DFT results

compound, system, functional, remark, result
vacuum-separated Hf0.5Zr0.5O2 (010) slab containing 6 cation planes and constructed from the non-centrosymmetric orthorhombic structure (space group Pca2_1), "polar c axis, layer-by-layer Hf/Zr ordering, 2 adsorbed H2O per face per 27 Å² surface unit cell", r²SCAN+rVV10, not checked against measurements; sensitive to the arrangement of H; the k-mesh can miss a band edge, ionisation energy (mean of both faces) 7.03 eV; electron affinity (mean of both faces) 2.44 eV; calculated band gap (counting any surface states) 4.59 eV
"freestanding ZrO2 membrane with (001) faces and 6 cation layers, derived from the tetragonal P42/nmc polymorph", "-3% biaxially strained bare slab, indexed to a 3.6 × 3.6 × 5.2 Å cell", HSE06 on r²SCAN+rVV10 geometries, not checked against measurements; the k-mesh can miss a band edge, ionisation energy (mean of both faces) 8.73 eV; electron affinity (mean of both faces) 3.39 eV; calculated band gap (counting any surface states) 5.35 eV
"freestanding HfO2 membrane with (001) faces and 6 cation layers, derived from the tetragonal P42/nmc polymorph", "indices w.r.t. 3.6×3.6×5.2 Å cell, 2×1 in-plane repeat, clean", r²SCAN+rVV10, not checked against measurements; it may have no barrier to the lower form; only metastable; the k-mesh can miss a band edge, ionisation energy (mean of both faces) 7.68 eV; electron affinity (mean of both faces) 3.38 eV; calculated band gap (counting any surface states) 4.31 eV
"c-CeO2(100) (fluorite, Fm-3m, free-standing slab, 5 cation layers)", clean slab, one-shot HSE06 on r²SCAN+rVV10 orbitals and geometries, this method missed its lab check; the k-mesh can miss a band edge, "ionisation energy (from the bulk band edge, mean of both faces) 8.12 eV"
free-standing (001)-cut slab of Pbca TiO2 (brookite) containing 7 layers of metal atoms, "9.2 x 5.4 x 5.1 Å reference cell for hkl, uncovered surfaces", one-shot HSE06 on r²SCAN+rVV10 orbitals and geometries, this method missed its lab check; the k-mesh can miss a band edge, "ionisation energy (from the bulk band edge, mean of both faces) 8.18 eV"